Simulation summary

Mo3Co (Pm-3n), in the Mo3Al lattice / GGA-PBEsol / calculated E_gap: 0.00 eV
CoAl4 (R-3m) / HSE (remark: doubtful: the run may have ended in a false, metastable or unconverged electronic or spin state) / magnetization M: 0.29 Bohr magnetons per atom
CsK2P (Fm-3m) / LDA / calculated direct band gap: 1.259 eV
KNa3Te2 (P-4m2) / GGA-PBEsol / ΔHf: -0.90 eV per atom
Rh5Zn (P4/mmm), +2.4% biaxial (001) strain at constant perpendicular cell length / GGA-PBEsol / density of states within about 0.2 eV of the Fermi energy: 1.343 states/eV per atom / ΔE vs. the undeformed cell: 26.57 meV per atom / ⟨σ∥⟩ (tension positive): 12.14 GPa
MoPtCu (P-6m2) / GGA-PBEsol / density of states within about 0.2 eV of the Fermi energy: 0.444 states/eV per atom / average vF: 4.973 10⁵ m/s / Voigt–Reuss–Hill shear modulus: 112.5 GPa / E_VRH: 295.3 GPa / stiffness matrix element C11: 448.4 GPa / stiffness matrix element C12: 216.0 GPa
Bi3AsS2Se4 (Cm) / LDA / ΔHf: -0.30 eV per atom
Ti2Rh4SiGe (Cmmm), +0.75% (001) biaxial strain / PET-OMat-S (machine-learned potential) / ΔE vs. the undeformed cell: 2.039 meV per atom / ⟨σ∥⟩ (tension positive): 3.044 GPa
Al8NP7 (P-4m2) / PET-OMat-S (machine-learned potential) / lowest zone-center optical phonon frequency (negative if imaginary): 121.0 cm-1 / isotropic average of the lattice thermal conductivity tensor at 300 K: 40.50 W/mK / basal-plane (⊥ c) lattice thermal conductivity at T = 300 K: 41.38 W/mK / κL along the c axis at 300 K: 38.75 W/mK / orientation-averaged phonon thermal conductivity at 300 K for isotopically pure material: 40.50 W/mK
MgSnPSb (I212121) / GGA-PBEsol / electron effective mass: 0.07 m_e
In3BP3Sb (Amm2) / PET-OMat-S (machine-learned potential) / ΔHf: -0.03 eV per atom
Nb2N (Pnnm) / r²SCAN+SOC / calculated E_gap: 0.00 eV [experiment: Nb2N (phase not stated): band gap = 0 eV (a metal, no gap)]